Hf2PtSe3STe2 [Cm]; rVV10; lowest optical phonon at the zone centre (negative if imaginary): 22.58 cm⁻¹
MgZrRuRh [F4̄3m]; HSE06 hybrid DFT; lowest optical phonon at the zone centre (negative if imaginary): 181.6 cm⁻¹
CuAu-ordered CuInS₂; DFT-LDA; lowest optical phonon at the zone centre (negative if imaginary): 65.33 cm⁻¹
RuRh3 [Pmmm]; GGA-PBEsol; lowest optical phonon at the zone centre (negative if imaginary): 153.4 cm⁻¹; electron-phonon coupling constant λ: 0.426; electrons' mean free path at 300 K: 6.546 nm
Ca₂SnO₄ [Pbam], -1.5% biaxial strain in the (001) plane; rigid-ion Morse (force field); lowest optical phonon at the zone centre (negative if imaginary): 95.94 cm⁻¹
Co₂FeAl [Fm3̄m], -1.2% uniaxial strain along [001]; GGA-PBEsol; lowest optical phonon at the zone centre (negative if imaginary): 249.0 cm⁻¹
CdCN₂ [I4̄2d], -1.5% biaxial strain in the (100) plane; HSE06 hybrid DFT; lowest optical phonon at the zone centre (negative if imaginary): 31.58 cm⁻¹
HgP₂ [P6₃/mmc]; DFT-LDA; lowest optical phonon at the zone centre (negative if imaginary): 17.85 cm⁻¹
NaIBr₆ [R3̄]; r2SCAN meta-GGA; lowest optical phonon at the zone centre (negative if imaginary): 43.69 cm⁻¹; mean electronic relative permittivity: 4.739; long-wavelength refractive index (mean over directions): 2.177
Hf₃TiIr₄ [Imm2], -0.5% biaxial strain in the (100) plane; MACE-MPA-0 (machine-learned potential); lowest optical phonon at the zone centre (negative if imaginary): 15.15 cm⁻¹
Lu₃NbO₇ [Cmcm]; SevenNet-l3i5 (machine-learned potential); lowest optical phonon at the zone centre (negative if imaginary): -92.00 cm⁻¹
SnMo₂CGe₂ [I4̄m2]; r2SCAN meta-GGA; lowest optical phonon at the zone centre (negative if imaginary): 27.80 cm⁻¹